Computed values

Within CCSD(T)//ωB97X-D3(BJ), the gas-phase protolysis SiH3N(CH3)2 + H2O2 → SiH2(N(CH3)2)(OOH) + H2 is found to have a heat of reaction ΔH at 298 K of -99.5 kJ mol⁻¹.
the ligand-exchange pathway from IrH$_{3}$F$_{3}$ + BH$_{3}$ to IrH$_{4}$F$_{2}$ + BH$_{2}$F in the gas phase was studied in CCSD(T)//ωB97X-D3(BJ) (remark: not checked against measurements; a species has a lower, rearranged form; strong spin-orbit coupling is left out; a species is a high-lying quartet, not what would really form), where its heat of reaction ΔH at 298 K equals -164.4 kJ mol⁻¹.